Computed values

HSE06 hybrid DFT gives an O vacancy with added NH near the HfO₂/Si(001) interface (0.3 Å deep in a-HfO₂ from interface 1 (top (001) surface of Si)) (remark: one site in one model; the defect moves or rebonds away from this site; a nearby site is lower; not checked against measurements) an energy released on binding a free NH radical (positive if bound), charge 0 throughout of 5.75 eV and a binding energy (positive if bound) relative to a free NH radical, Fermi level at the CBM of Si of 5.75 eV.